DFT results

When rhombohedral Ba2 Nb1 O6 Tl1 (#166) is calculated with G0W0@r2SCAN, the n-type Fermi surface complexity factor Nv*K* from G0W0 is 2.9, the minimum eigenvalue of the G0W0 electron effective mass tensor is 0.52 m_e, the me* (G0W0, heaviest direction) is 0.57 m_e, the assured Nv*K* for electrons from one-shot GW is 2.9 and the assured DOS mass md* for electrons from G₀W₀ is 1.12 m_e.